Computed values

Calculations on Sc₂MnCo₂Sn [P3̄m1] with PBEsol yield a transverse speed of sound in a polycrystal of 2.824 km/s and an elastic Debye temperature of 379.0 K. Calculations on Sc₃Bi₂Se [Immm] with PBEsol yield an elastic Debye temperature of 263.3 K. Calculations on Ba₂ZnAsP [Ima2] with HSE06 yield a volume of 29.7 Å³ per atom. With r²SCAN, we obtain for L12 MnPt3 [Pm-3m] (+1.6% biaxial strain in the (110) plane) a lowest optical phonon at the zone centre (negative if imaginary) of 110.7 cm⁻¹. Calculations on Ti₃HfZn₄ [P4/mmm] with r²SCAN yield a volume of 15.8 Å³ per atom. Calculations on BaAuPb3 [I4mm] with PBEsol (remark: without LO-TO splitting) yield a highest zone-center phonon frequency of 127 cm⁻¹. Calculations on PbCaS₂ [R3̄m] with HISS yield a calculated band gap of 2.70 eV. With PBEsol, we obtain for AgAsO3 [R-3] a lowest optical phonon at the zone centre (negative if imaginary) of 78.61 cm⁻¹, a mean lattice thermal conductivity at 300 K of 2.769 W/(m K), a lattice thermal conductivity across the c axis at 300 K of 3.676 W/(m K), a lattice thermal conductivity along the c axis at 300 K of 0.956 W/(m K) and a mean lattice thermal conductivity at 300 K with a single isotope of each element of 2.775 W/(m K). With PBEsol+DMFT, we obtain for MgV₂S₄ [C2/m] a calculated band gap of 0.00 eV. Calculations on Ba2CdAl2O6 [C2/m] with HSE06 yield a calculated band gap of 3.61 eV. Calculations on Mg₂CdZnO₄ [P4̄m2] with r2SCAN+D3(BJ)-ATM yield a hole mass (harmonic mean over directions) of 0.863 m_e. With r²SCAN, we obtain for CdAlAsSe [R3m] ((0001) in-plane biaxial strain of -3%, no out-of-plane cell relaxation) an energy relative to the unstrained cell of 22.77 meV/atom and a mean in-plane stress, positive in tension of -4.945 GPa.